Task: estimate the DFT (LDA) result for Li2BaGa2O2N2 (P42/m).
Answer: magnetization M 0.00 μB/atom

Task: estimate the DFT (r2SCAN) result for hexagonal NdRhSe (neodymium rhodium selenide) (P6₃/mmc, no. 194) (remark: 4f moments left out).
Answer: magnetization M 0.00 μB/atom

Task: estimate the DFT (r2SCAN) result for tetragonal OsBeGe (osmium beryllium germanide) (P4/nmm, no. 129).
Answer: magnetization M 0.00 μB/atom

Q: What does DFT (r2SCAN) give for CaZnSbH (R-3m)?
A: The magnetization M is 0.00 μB/atom.

Task: estimate the hybrid DFT (HSE06) result for orthorhombic BeMgGeO₄ (Pnma, no. 62).
Answer: magnetization M 0.00 μB/atom

Q: What does r2SCAN+rVV10 give for Na2SO3 (P-3)?
A: The magnetization M is 0.00 μB/atom.

Task: estimate the DFT (r2SCAN) result for cubic La₃Cu₃Bi₄ intermetallic (I4̄3d, no. 220).
Answer: magnetization M 0.00 μB/atom

Q: What does DFT (r2SCAN) give for cubic Ca₃BeO (calcium beryllium oxide) (Pm3̄m, no. 221)?
A: The magnetization M is 0.00 μB/atom.

Q: What does r2SCAN+U give for ilmenite-type MnNiO₃?
A: The magnetization M is 0.20 μB/atom.
Experiment gives it a saturation moment per atom of 0.14 μB (ilmenite, approximate, per formula unit).

Task: estimate the r2SCAN+rVV10 result for W7Se6S8 (P-62c).
Answer: magnetization M 0.00 μB/atom

Task: estimate the DFT (r2SCAN) result for orthorhombic PdPt₂S₃ (palladium platinum sulfide) (Pmmm, no. 47).
Answer: magnetization M 0.00 μB/atom

Task: estimate the DFT (r2SCAN) result for orthorhombic TiBeSi (titanium beryllium silicide) (Pnma, no. 62).
Answer: magnetization M 0.00 μB/atom